Simulation summary

r²SCAN predicts that tetragonal Al₅GaScTi (P4/mmm) has a modulus of rigidity (G) of 73 GPa and a Young's modulus of 176 GPa.

r²SCAN predicts that tetragonal Al₂AuKTe₄ (I4₁/acd) has a modulus of rigidity (G) of 10 GPa and a Young's modulus of 25 GPa.

r²SCAN+U predicts that triclinic NiO₆V₂ has a modulus of rigidity (G) of 61 GPa and a Young's modulus of 154 GPa.

r²SCAN+rVV10 gives orthorhombic AsSbTe₃ (Pnma) a modulus of rigidity (G) of 14 GPa and a Young's modulus of 36 GPa.